rock-salt AgCl (Fm-3m, no. 225), -1.5% uniaxial strain along [001] | r2SCAN+D4 | energy relative to the unstrained structure 0.723 meV atom⁻¹ | applied uniaxial stress (σ > 0 for tension) -0.750 GPa